Simulation summary

| Formula | Symmetry | Method | Energy separation between the two highest valence bands [eV] |
|---|---|---|---|
| PaRbCs₂Se₄ | P2/m, monoclinic | r²SCAN+rVV10 | 0.29 |
| RbHB2P2O9 | P21/c | r²SCAN | 0.00 |
| SrBa₂B₆O₁₂ | R-3c, rhombohedral | r²SCAN | 0.00 |
| C₁₈H₁₃BrN₂O | P-1, triclinic | r²SCAN+rVV10 | 0.05 |
| Rb₄ClF₃ | Cmmm, orthorhombic | r²SCAN+rVV10 | 0.09 |
| ZnAgRbSe₂ | Cmme, orthorhombic | r²SCAN+rVV10 | 0.39 |
| KSbF5 | Cm | r²SCAN | 1.33 |
| C₁₈H₁₃BrS | P-1, triclinic | r²SCAN+rVV10 | 0.12 |